Simulation summary

* N_O in amorphous In-Ga-Zn-O (In:Ga:Zn = 1:1:2), on the O site with neighbors Zn (1.94 Å), Zn (2.00 Å), In (2.12 Å) and Ga (2.14 Å) in the pristine host: HSE06 (remark: a learned potential made the glass; not checked against measurements, and a related check on crystals missed; a single hole may be bound too weakly; one site in one model) effective U of the defect 0.02 eV
* a-InGaZnO4:O_i, site hosting a peroxo group at defect charge 0, one O having Zn and In neighbors at 1.94 and 2.19 Å respectively, its partner three In at 2.16, 2.20 and 2.30 Å: HSE06 (remark: a learned potential made the glass; not checked against measurements, and a related check on crystals missed; a single hole may be bound too weakly; one site in one model) effective U of the defect -0.57 eV
* missing As atom near the interface of Al2O3 on In0.5Ga0.5As(001) terminated by cations, site bound to 2 Ga and 2 In in In0.5Ga0.5As, 1.9 Å from interface 2, where its lower cation-terminated (001) face meets Al2O3: HISS (remark: one site in one model; includes a wider rearrangement of the stack; the defect moves or rebonds away from this site; the same calculation in HSE06 missed its lab check) U_eff (q = +2) -0.61 eV, U_eff (q = +1) 1.09 eV
* interstitial H near the interface of HfO2 on In-terminated InP(001), 1.5 Å into the InP from interface 2, the lower cation-terminated (001) face of InP against HfO2, bonded to 1 P at charge +1, bonded to 1 P at charge -1: TASK (remark: one site in one model; a charge may be bound only by the small cell; the same calculation in HSE06 missed its lab check) U_eff (q = 0) -0.38 eV
* an O vacancy near the interface of Hf0.5Zr0.5O2/SiO2 on Si(001), 2.2 Å into the amorphous SiO2 from interface 1, the upper (001) face of Si against SiO2, at a site bonded to 2 Si: HSE06 (remark: one site in one model; not converged with the cell's size; this method missed its lab check) U_eff (q = +1) 0.08 eV
* Ge vacancy near the heterointerface of Si0.75Ge0.25 coherently grown on Si(001), interface 1, 2.1 Å into Si0.75Ge0.25, 4×Si coordination: r2SCAN (remark: one site in one model; a nearby site is lower; a lower state of another sort isn't counted; the same calculation in HSE06 missed its lab check) U_eff (q = +1) 0.07 eV, U_eff (q = 0) 0.47 eV, U_eff (q = -1) 0.06 eV
* vacant O site near the boundary between non-crystalline Al2O3 and non-crystalline InGaZn4O7, distance to interface 2 = 5.1 Å, in a-Al2O3, Al coordination number 3: HSE06 (remark: one site in one model; a lower structure may be missing; this method missed its lab check) U_eff (q = +1) -1.06 eV
* O interstitial in amorphous In-Ga-O (In:Ga = 3:1), at a site where it rests at charge 0 as a peroxide ion, with O bonded to In at 2.16 Å, In at 2.25 Å, In at 2.45 Å, and O bonded to Ga at 2.01 Å, In at 2.10 Å: HSE06 (remark: a learned potential made the glass; not checked against measurements, and a related check on crystals missed; a single hole may be bound too weakly; one site in one model; a lower form of another sort isn't counted) effective U of the defect -1.49 eV
* N on O's site in amorphous In-Ga-Zn oxide (In:Ga:Zn = 2:2:1), at an O site originally bonded to Ga at 1.86 Å, In at 2.09 Å, In at 2.23 Å: r2SCAN (remark: a learned potential made the glass; not checked against measurements, and a related check on crystals missed; a single hole may be bound too weakly; one site in one model; includes a lasting rearrangement of the glass) effective U of the defect 0.54 eV
* a Si vacancy near the interface of SiO2 on the polar faces of 4H-SiC, 5.8 Å into the 4H-SiC from interface 1, the Si face, (0001), of 4H-SiC against SiO2, at a site bonded to 4 C: r2SCAN (remark: one site in one model; the defect moves or rebonds away from this site; the same calculation in HSE06 missed its lab check) U_eff (q = +1) 0.62 eV, U_eff (q = 0) 0.18 eV, U_eff (q = -1) 0.24 eV
* interstitial O in amorphous In-Zn oxide (In:Zn = 1:3), at a site where it rests at charge 0 as a peroxide ion, with O bonded to Zn at 1.95 Å, In at 2.21 Å, and O bonded to Zn at 1.95 Å, Zn at 2.06 Å: HSE06 (relaxed in HSE06) (remark: a learned potential made the glass; not checked against measurements, and a related check on crystals missed; one site in one model; includes a lasting rearrangement of the glass) effective U of the defect -1.45 eV
* H interstitial near the Si4O5N2–Si(001) interface, d = 1.9 Å from interface 2 into a-Si4O5N2, bonding: 1 N (q = +1), 1 Si (q = -1): r2SCAN (remark: one site in one model; its depth differs with its charge; the same calculation in HSE06 missed its lab check) U_eff (q = 0) -0.53 eV
* O interstitial in amorphous In-Ga-Zn-O (In:Ga:Zn = 1:1:4), at a site where it rests at charge 0 as a peroxide ion, with O bonded to Zn at 2.09 Å, Zn at 2.48 Å, In at 2.58 Å, and O bonded to Zn at 2.07 Å, In at 2.20 Å, In at 2.23 Å: HSE06 (relaxed in HSE06) (remark: a learned potential made the glass; not checked against measurements, and a related check on crystals missed; one site in one model) effective U of the defect -0.19 eV
* vacant O site near the boundary between non-crystalline Al2O3 and non-crystalline In3GaZn2O8, distance to interface 1 = 1.2 Å, in a-Al2O3, Al coordination number 3: r2SCAN (remark: one site in one model; not converged with the cell's size; a lower structure may be missing; the same calculation in HSE06 missed its lab check) U_eff (q = +1) -2.24 eV
* N on O's site in amorphous In-Ga oxide (In:Ga = 2:1), at an O site originally bonded to Ga at 1.83 Å, In at 2.11 Å, In at 2.19 Å: r2SCAN (remark: a learned potential made the glass; not checked against measurements, and a related check on crystals missed; a single hole may be bound too weakly; one site in one model) effective U of the defect 0.73 eV
* interstitial H near the interface of amorphous SiO2 on amorphous InGaZnO4, 1.9 Å into the amorphous InGaZnO4 from interface 2, bonded to 1 O at charge +1, bonded to 1 O at charge -1: TASK (remark: one site in one model; the H stays a proton, with its electrons on the stack's own atoms; the same calculation in HSE06 missed its lab check) U_eff (q = 0) -1.97 eV
* N_O in amorphous In-Ga-Zn-O (In:Ga:Zn = 2:1:3), at an O site with original bond lengths of 1.88 and 1.92 Å (Zn–O) and 2.04 Å (In–O): DD-PBE0 (remark: a learned potential made the glass; not checked against measurements, and a related check on crystals missed; a single hole may be bound too weakly; one site in one model; includes a lasting rearrangement of the glass) effective U of the defect -0.30 eV
* N_O in amorphous In-Ga-Zn-O (In:Ga:Zn = 5:1:6), on the oxygen site formerly bound to zinc at 2.02 and 2.24 Å and to indium at 2.14 and 2.36 Å: DD-PBE0 (remark: a learned potential made the glass; not checked against measurements, and a related check on crystals missed; a single hole may be bound too weakly; one site in one model) effective U of the defect -0.52 eV
* nitrogen substituting for oxygen in amorphous gallium zinc oxide with Ga:Zn = 1:1, parent site O, CN = 4: Ga (1.89 Å), Zn (1.94, 1.97, 2.05 Å): HSE06 (remark: a learned potential made the glass; not checked against measurements, and a related check on crystals missed; a single hole may be bound too weakly; one site in one model) effective U of the defect -0.27 eV
* H interstitial near the o-Hf0.5Zr0.5O2(100)/a-SiO2 interface, z = 2.7 Å into a-SiO2 (z = 0 at interface 2), nearest bonded atoms 1 O at q = +1, 1 Si and 1 Zr at q = -1: HSE06 (remark: one site in one model; its depth differs with its charge; this method missed its lab check) U_eff (q = 0) -4.35 eV
* N vacancy near the interface of Si3N4 deposited on the polar faces of Al0.25Ga0.75N, depth 4.0 Å in a-Si3N4 from interface 2 with the N face (000-1) of Al0.25Ga0.75N, site with 3 Si neighbours: r2SCAN (remark: one site in one model; not converged with the cell's size; the same calculation in HSE06 missed its lab check) U_eff (q = +2) -0.91 eV
* O interstitial in amorphous In-Zn-O (In:Zn = 5:1), at a site where it rests at charge 0 as a peroxide ion, with O bonded to Zn at 1.98 Å, Zn at 2.05 Å, In at 2.22 Å, and O bonded to Zn at 2.01 Å, In at 2.42 Å, In at 2.44 Å: HSE06 (remark: a learned potential made the glass; not checked against measurements, and a related check on crystals missed; a single hole may be bound too weakly; one site in one model; includes a lasting rearrangement of the glass) effective U of the defect -1.07 eV
* vacant O site near the boundary between non-crystalline Al2O3 and non-crystalline InGaZnO4, 2.5 Å deep in the a-InGaZnO4 layer measured from interface 2, bonded to 1 Ga, 2 In and 1 Zn: HISS (remark: one site in one model; a nearby site is lower; a lower state of another sort isn't counted; not converged with the cell's size; a lower structure may be missing; the same calculation in HSE06 missed its lab check) U_eff (q = +1) -2.48 eV
* N_O in amorphous In-Ga-Zn-O (In:Ga:Zn = 2:3:1), O site with Ga–O = 1.83 Å and In–O = 2.01, 2.33 Å before defect formation: r2SCAN (remark: a learned potential made the glass; not checked against measurements, and a related check on crystals missed; a single hole may be bound too weakly; one site in one model) effective U of the defect 0.45 eV